| crystal | symmetry | case | functional | remark | Y 3d binding energy shift with respect to the corresponding site in the pristine bulk [eV] | Y 3d XPS chemical shift vs. the mean of all yttrium sites in the defect-free crystal [eV] |
|---|---|---|---|---|---|---|
| cubic Y2O3 | Ia-3 | interstitial O, charge -2, atom: Y with 7 O at 2.22 to 2.51 Å, 2.2 Å from the defect | HSE06 ΔSCF on r2SCAN geometries | such values missed their lab check, which had only other elements | -0.78 | -0.81 |